Simulation summary

| Compound | Space group | Functional | Result |
|---|---|---|---|
| Mn₃NbPd₁₂ | P4/mmm | r²SCAN+SOC | orbital magnetic moment of niobium with spins along c 0.002 μ_B; mL(Nb) with spins along the a direction 0.002 μ_B |
| CrRh3Ga2 | Cmmm | r²SCAN+SOC | orbital magnetic moment of chromium with spins along c 0.017 μ_B; Cr orbital moment for magnetization along the b axis 0.012 μ_B |
| Ba2TcO4 | I4/mmm | r²SCAN+SOC | orbital magnetic moment of technetium with spins along c -0.037 μ_B; μ_orb of Tc (spins ∥ [1 −1 0]) -0.035 μ_B |
| CrPt₁₂Sn₃ | P4/mmm | r²SCAN+SOC | orbital magnetic moment of chromium with spins along c 0.136 μ_B; μ_orb of Cr (spins ∥ [110]) 0.122 μ_B |